Calculated properties

Task: estimate the r2SCAN result for Zr3IrGa5 in P-62m.
Answer: absorptive part ε2 of the interband dielectric function averaged from 800 to 2500 nm 21

Q: What does r2SCAN + spin-orbit coupling give for C₈H₁₇BrN₂ in P2₁?
A: The valence-band spin splitting is 16 meV, the valence-band linear Rashba/Dresselhaus spin-splitting coefficient is 0.09 eV Å and the conduction-band spin splitting is 1 meV.